Ruddlesden-Popper Ba2ZrO4, wavelength: 193, thickness: 2000, diameter: 50, bias: 3, gap: HSE06, bands: semilocal, electron mobility: 16 by a photodiode's simulation (drift-diffusion from r2SCAN and HSE06, with an input set by hand) (remark: with an input set by hand) → photodiode f_3dB 1.21 GHz, QE at 193 nm 100 %, bandwidth-efficiency product (BEP) 1.21 GHz, saturation photocurrent per unit area 268.2 A/cm²
CsPaO3 (Pm-3m), wavelength: 266, thickness: 1000, diameter: 30, bias: 2, gap: G0W0, bands: semilocal by a photodiode's simulation (drift-diffusion, with G0W0's gap and AMSET on r2SCAN's bands) (remark: for evenly absorbed light, since the calculation absorbs none) → photodiode f_3dB 0.76 GHz, saturation photocurrent per unit area 631.5 A/cm²
CdSiN2 (Pna21) by a photodiode's simulation (drift-diffusion, with HSE06's gap and AMSET on r2SCAN's bands) (remark: for evenly absorbed light, since the calculation absorbs none) → photodiode f_3dB 22.61 GHz, saturation photocurrent per unit area 5820.6 A/cm²
OsSbSe (#14), wavelength: 620, thickness: 2500, diameter: 30, bias: 5, gap: HSE06, bands: semilocal by a photodiode's simulation (drift-diffusion, with HSE06's gap and AMSET on r2SCAN's bands) → photodiode f_3dB 1.83 GHz, QE at 620 nm 100 %, bandwidth-efficiency product (BEP) 1.83 GHz, saturation photocurrent per unit area 274.8 A/cm²
HgIn2O4 (#227), wavelength: 355, thickness: 2000, diameter: 50, bias: 3, gap: HSE06, bands: semilocal, hole mobility: 20 by a photodiode's simulation (drift-diffusion from r2SCAN and HSE06, with an input set by hand) (remark: with an input set by hand) → photodiode f_3dB 9.36 GHz, QE at 355 nm 100 %, bandwidth-efficiency product (BEP) 9.36 GHz, saturation photocurrent per unit area 547.9 A/cm²
Mg2HgTe3 (Cc) by a photodiode's simulation (drift-diffusion, with HSE06's gap and carriers and r2SCAN's spectrum) (remark: for evenly absorbed light, since the calculation absorbs none) → photodiode f_3dB 7.95 GHz, saturation photocurrent per unit area 2531.5 A/cm²
Ga4GeSb2Te (I-4), wavelength: 940, thickness: 600, diameter: 5, bias: 1.2, gap: HSE06, bands: hse06 by a photodiode's simulation (drift-diffusion, with HSE06's gap and carriers and r2SCAN's spectrum) → photodiode f_3dB 110.09 GHz, QE at 940 nm 87 %, bandwidth-efficiency product (BEP) 95.77 GHz, saturation photocurrent per unit area 42618.9 A/cm²
Li2AgPS4 (#31) by a photodiode's simulation (drift-diffusion, with HSE06's gap and AMSET on r2SCAN's bands) → photodiode f_3dB 0.93 GHz, bandwidth-efficiency product (BEP) 0.93 GHz, saturation photocurrent per unit area 39.6 A/cm², QE at 193 nm 100 %
GeSe2 (#43), wavelength: 470, thickness: 400, diameter: 20, bias: 0.8, gap: G0W0, bands: semilocal by a photodiode's simulation (drift-diffusion, with G0W0's gap and AMSET on r2SCAN's bands) (remark: for evenly absorbed light, since the calculation absorbs none) → photodiode f_3dB 1.57 GHz, saturation photocurrent per unit area 610.8 A/cm²
CuTiPS5 (#2) by a photodiode's simulation (drift-diffusion, with HSE06's gap and AMSET on r2SCAN's bands) → photodiode f_3dB 2.17 GHz, bandwidth-efficiency product (BEP) 2.17 GHz, saturation photocurrent per unit area 133.1 A/cm², QE at 213 nm 100 %
Ba5Bi2O2 (#9), wavelength: 850, thickness: 1500, diameter: 30, bias: 3, gap: HSE06, bands: hse06 by a photodiode's simulation (drift-diffusion, with HSE06's gap and carriers and r2SCAN+rVV10's spectrum) → photodiode f_3dB 4.20 GHz, QE at 850 nm 100 %, bandwidth-efficiency product (BEP) 4.20 GHz, saturation photocurrent per unit area 432.8 A/cm²
BaAlBO4 (#146), wavelength: 430, thickness: 400, diameter: 20, bias: 0.8, gap: HSE06, bands: semilocal by a photodiode's simulation (drift-diffusion, with HSE06's gap and AMSET on r2SCAN's bands) (remark: for evenly absorbed light, since the calculation absorbs none) → photodiode f_3dB 5.34 GHz, saturation photocurrent per unit area 3772.9 A/cm²